First-principles data

r2SCAN+rVV10 predicts that SnKRbS3 in P-1 has an electron density of states mass of 0.48 m_e, an effective density of conduction states at 300 K of 8.3e+18 per cm³, a distance to the next conduction band of 0.33 eV, a hole mass of 3.1 m_e, a hole density of states mass of 7.2 m_e and an effective density of valence states at 300 K of 4.8e+20 per cm³.